a mean-field microkinetic model on optB88-vdW//rev-vdW-DF2 (worse than guessing on published processes) predicts that thermal ALD of NiAl on Al-terminated NiAl(100) from NiCl2, then Al(N(CH3)2)3, then H2 (doses: 10 Pa for 2 s then 100 Pa for 10 s then 100 Pa for 10 s, with 5 s purges) (remark: this model missed its lab check; growth may be false or begin too cold, as the functionals may put it too far downhill; growth from the precursor alone may be false; saturation is unsure, as dense layers rebuild the surface; self-limited growth, with solid C favoured; the amount may depend on the film's assumed reach; the cycles swing, perhaps falsely, and their mean is taken) has a net Al GPC at 300 °C of 7.8 atoms/nm² and a net Ni GPC at 300 °C of 7.8 atoms/nm².

a mean-field microkinetic model on r²SCAN+rVV10//rev-vdW-DF2 (worse than guessing on published processes) gives thermal ALD of CuAl2 on Al/Cu-terminated θ-CuAl2(101) from [CuCl]3, then AlH(CH3)2 (doses: 10 Pa for 2 s then 100 Pa for 10 s, with 5 s purges) (remark: this model missed its lab check; growth may be false or begin too cold, as the functionals may put it too far downhill; growth from the precursor alone may be false; saturation is unsure, as dense layers rebuild the surface; unlimited, CVD-like growth from an endless supply of gas, off the film's composition; the amount may depend on the film's assumed reach; the co-reactant alone keeps depositing its own metal) a net Al GPC at 200 °C of 130000 atoms/nm² and a net Cu GPC at 200 °C of 110 atoms/nm².